DFT results

Compound & Case & Method & Remark & E$_{B}$(O 1s) (adsorbate-free surface E$_{vac}$ = 0, calibrated to one experimental line) [eV] & O 1s chemical shift referenced to the substrate's own O 1s line [eV] \\
\hline
pristine (001) facet of m-HfO$_{2}$ & surface O atom (bonded to 2 Hf, and to Ru of the adsorbate; level with the adsorbate-free surface's top heavy atom) beside intact adsorbed Ru(EtCp)2, surface concentration Γ = 0.95 nm⁻² & PBEsol ΔSCF on r2SCAN+rVV10 geometries & its lab check passed, but had no case like this; the surface is metastable, as it has a lower form; partly dissociated, with a bond stretched by over 18%; a bond of the surface opens & 535.86 & -0.32 \\